NbW2Si6 (C222) / PET-MAD-S 1.6 (machine-learned potential) / bulk modulus K 189 GPa
HfS6Sn3Te2 (P3m1, #156) / rVV10 / bulk modulus K 35 GPa
ScRhCu4 intermetallic (F-43m, #216) / PBEsol / bulk modulus K 163 GPa
HfTe4 (hafnium telluride) (P4/mcc, #124) / PET-OMAD-S (machine-learned potential) / bulk modulus K 33 GPa
nickel tantalate (NiTa2O6) (C2/m, #12) / r²SCAN / bulk modulus K 131 GPa
YScV2O8 (yttrium scandium vanadium oxide) (I-4, #82) / PBEsol / bulk modulus K 162 GPa
Ru3IrNi2 (P3m1) / PET-OMat-S (machine-learned potential) / bulk modulus K 261 GPa
MgHfIrZn intermetallic (F-43m, #216) / SevenNet-0 (machine-learned potential) / bulk modulus K 126 GPa
BaZrCo2 intermetallic (P4/mmm, #123) / HSE06 / bulk modulus K 49 GPa
Nb6Ga2C (P4/mmm) / MACE-MPA-0 (machine-learned potential) / bulk modulus K 196 GPa
HgSSe4Zn4 (R3m, #160) / PET-OMat-S (machine-learned potential) / bulk modulus K 54 GPa
Ba2AuP (R-3m) / PET-MAD-S 1.6+D3(BJ) (machine-learned potential) / bulk modulus K 35 GPa
N3Nb3PTa (Cm, #8) / PET-OMAD-S (machine-learned potential) / bulk modulus K 266 GPa
CuO2SSi (Pmc21, #26) / r2SCAN+D3(BJ) / bulk modulus K 38 GPa
Bi4Ir4Se3Te (R3, #146) / PET-OMAD-S (machine-learned potential) / bulk modulus K 125 GPa
CPbV2 (P63/mmc, #194) / HSE06 / bulk modulus K 134 GPa
SrSnZnSb2 (strontium tin zinc antimonide) (Cmc21, #36) / PBEsol / bulk modulus K 41 GPa
ZrNi2Sn intermetallic (P63/mmc, #194) / PBEsol / bulk modulus K 162 GPa
BaAuIn3 intermetallic (I4mm, #107) / PET-MAD-S 1.6 (machine-learned potential) / bulk modulus K 52 GPa
Ga5P4Sb (Cm, #8) / GFN1-xTB (tight binding) / bulk modulus K 66 GPa
CsLi2Bi intermetallic (Pmmn, #59) / SevenNet-0 (machine-learned potential) / bulk modulus K 12 GPa
NaK3S2 (P-4m2) / MACE-MPA-0 (machine-learned potential) / bulk modulus K 17 GPa
MgAuSb (magnesium gold antimonide) (F-43m, #216) / r²SCAN / bulk modulus K 80 GPa
Ba2BiCaNa3P2 (Amm2, #38) / PET-MAD-S 1.6 (machine-learned potential) / bulk modulus K 34 GPa